Formula  Symmetry  Case  Theory  Result
monoclinic TiSnPtS4Se2  Cm  -  HSE06+D3  ρ 5.572 g/cc; average nearest-neighbor distance ⟨dNN⟩ 2.433 Å; cell length a 18.14 Å; b lattice parameter 3.576 Å; cell length c 5.952 Å; conventional-cell β 90.08 degrees
tetragonal Y2HfN3(0 0 1) surface  I4/mmm  thickness t = 14.1 Å  r2SCAN+SOC  density of electronic states g(E) within roughly 0.2 eV on either side of the Fermi level 0.268 states/eV per atom